{"compound": "Ca5MgCd4O10", "space_group": "C2/m", "method": "r2SCAN+rVV10", "calculated electronic band gap [eV]": 2.8}
{"compound": "monoclinic As2Ca4GaLiTe3", "space_group": "P2_1/c, no. 14", "method": "r2SCAN+rVV10", "calculated electronic band gap [eV]": 1.3}
{"compound": "orthorhombic iron rhodium boride Fe2RhB2", "space_group": "Cmmm, no. 65", "method": "DFT (r2SCAN)", "calculated electronic band gap [eV]": 0.0}
{"compound": "orthorhombic SiN (silicon mononitride)", "space_group": "Pbca, no. 61", "method": "DD-r2SCANH", "calculated electronic band gap [eV]": 4.0}
{"compound": "SnV2O7", "space_group": "Pa-3", "method": "r2SCAN+U+rVV10", "calculated electronic band gap [eV]": 3.2}
{"compound": "triclinic Mg12C15H16I8Br16", "space_group": "P1, no. 1", "method": "hybrid DFT (HSE06)", "calculated electronic band gap [eV]": 3.3}
{"compound": "rhombohedral Ca3Li3Mg17Nd3Zn3", "space_group": "R3m, no. 160", "method": "DFT (r2SCAN)", "remark": "4f levels left out", "calculated electronic band gap [eV]": 0.0}
{"compound": "epsilon-bismuth oxide", "method": "DFT-PBEsol", "calculated electronic band gap [eV]": 2.3, "lab value": "Bi2O3 (phase not stated): band gap 2.8 eV (n-type)"}